According to transition-state theory on HSE06-D3(BJ)//r²SCAN+rVV10, the reaction [C4H10O3P]* + Ru(tmm)(CO)3 → [C4H10O3P]Ru(tmm)(CO)2* + CO (Ru(tmm)(CO)3 = tricarbonyl(trimethylenemethane)ruthenium) at a full inhibitor layer of butylphosphonic acid (bound by BuPO3H2 + OH* → PC4H10O3* + H2O; 3.4 per nm²) on amorphous SiO2 with 4.1 OH per nm² (1.45 nm² cell, gas at 10 Pa) (remark: not checked against measurements; an unconfirmed saddle; one patch of a glass that a learned potential made; the slab has a lower form; with estimated vibrations) has a log10 of the net rate per site in s⁻¹, ignoring competing reactions (150 °C) of -17.0, a log10 of the net rate per site in s⁻¹, ignoring competing reactions (250 °C) of -14.1 and a log10 of the net rate per site in s⁻¹, ignoring competing reactions (350 °C) of -12.1.